Computed values

Compound; Space group; Case; Theory; Remark; Result
Na4WO5; P21/c; -; r2SCAN; -; "rigidity modulus 48 GPa; Young's modulus 115 GPa"
MnCo3; P4/mmm; (001) surface; r2SCAN; -; surface energy per unit area 2.55 J/m^2
MgMnTc2O6; R3; -; r2SCAN+U; -; V/N 11.0 A^3/atom
CaZn3Fe8O16; I-42d; -; r2SCAN+U; -; "crystallographic density D_x 5.01 g/cm3; energy relative to competing phases 22 meV atom⁻¹"
NiOs2O6; R3; -; r2SCAN+U; -; V/N 11.0 A^3/atom
Li2NiCoO4; C2/c, No. 15; -; r2SCAN+U; -; "rigidity modulus 96 GPa; Young's modulus 239 GPa"
HfF; Pm-3m, No. 221; -; r2SCAN; the magnetic order is undecided; "maximum on-site magnetic moment 0.04 μB; magnetisation μ_0M 0.05 T; absolute value of the spin polarization at E_F 57 %"
ZrMn6Ge5Sb; P-6m2, No. 187; -; r2SCAN; the magnetic order is undecided; net magnetization 0.00 μB/atom
LaSc3O6; Pcca, No. 54; non-spin-polarized; r2SCAN+rVV10; -; "crystallographic density D_x 4.64 g/cm3; crystal binding energy relative to isolated atoms 7.18 eV per atom"
BiNb2O7; P2_1/c, No. 14; -; r2SCAN+rVV10; -; "crystallographic density D_x 6.28 g/cm3; energy relative to competing phases 42 meV atom⁻¹; crystal binding energy relative to isolated atoms 6.00 eV per atom"
NaBaCd2GeBi; P21/m; -; r2SCAN+rVV10; -; "crystallographic density D_x 6.68 g/cm3; energy relative to competing phases 28 meV atom⁻¹; crystal binding energy relative to isolated atoms 2.60 eV per atom; density of states at the Fermi energy 0.03 per eV per atom"
MgInSiN3; P61; -; r2SCAN; -; V/N 12.0 A^3/atom
Ca2RhSi; Amm2; -; r2SCAN; -; "crystallographic density D_x 3.63 g/cm3; energy relative to competing phases 78 meV atom⁻¹; crystal binding energy relative to isolated atoms 4.20 eV per atom; density of states at the Fermi energy 0.47 per eV per atom"
orthorhombic Ca3AsN; -; -; diffusion Monte Carlo on cohesion (with LDA's fixed nodes, against r2SCAN); -; diffusion Monte Carlo correction to the cohesive energy -0.24 eV per atom
Ga2SiTe5; Pnnm, No. 58; -; r2SCAN+rVV10; -; net magnetization 0.00 μB/atom
Rb3K11(Se3)(PO4)4(001) slab; P1, No. 1; -; r2SCAN; perhaps lowered by a distortion; surface energy per unit area 0.25 J/m^2
FeCo7; P-6m2; -; r2SCAN; -; formation energy 0.05 eV per atom
Sc2WN4; P-3m1; -; r2SCAN; -; net magnetization 0.00 μB/atom
Ni2Al; P-3m1, No. 164; -; r2SCAN; -; "crystallographic density D_x 7.12 g/cm3; crystal binding energy relative to isolated atoms 4.78 eV per atom; density of states at the Fermi energy 0.501 per eV per atom"
Li2FeV(P2O7)2; P1; -; r2SCAN+U; -; V/N 11.8 A^3/atom
CuSnO3; Ibca, No. 73; -; r2SCAN+U; -; "crystallographic density D_x 6.60 g/cm3; energy relative to competing phases 63 meV atom⁻¹"
FeNi3; P6_3/mmc, No. 194; double counting: fixed, bands: r2scan, kelvin: 600; r2SCAN+DMFT at 600 K with a fixed double counting; -; "magnetic-ion character at the poorer band edge in DMFT, set to 0 if gapless or if a wide band determines the gap 0.00 %; mean persistent Fe moment (DMFT) 2.46 μB"
BiOF; P4_2/m, No. 84; -; r2SCAN; -; net magnetization 0.00 μB/atom
ZnBe2Se3; P3_1, No. 144; -; r2SCAN+rVV10; -; formation energy -0.89 eV per atom
Zr2AlSb2; P-4c2, No. 116; -; r2SCAN+rVV10; -; formation energy -0.35 eV per atom
Sb2As2Se3; R-3m, No. 166; -; optB86b-vdW; -; formation energy -0.15 eV per atom
Cr3Co7Ga6; P-4m2, No. 115; -; r2SCAN; -; K_0 165 GPa
Tm2S3; P6_3/mcm, No. 193; -; r2SCAN; -; "rigidity modulus 30 GPa; Young's modulus 64 GPa"
FeSb3O6; Cc, No. 9; -; r2SCAN+U+rVV10; -; net magnetization 0.00 μB/atom
GeVO4; Cmmm, No. 65; -; r2SCAN+U; -; formation energy -2.19 eV per atom
Mg7Mn5V4O16; P-4m2, No. 115; -; r2SCAN; -; "crystallographic density D_x 4.73 g/cm3; energy relative to competing phases 80 meV atom⁻¹; crystal binding energy relative to isolated atoms 5.31 eV per atom"
TiGeF6; R-3, No. 148; -; r2SCAN; -; "crystallographic density D_x 2.79 g/cm3; energy relative to competing phases -4 meV atom⁻¹; crystal binding energy relative to isolated atoms 4.80 eV per atom"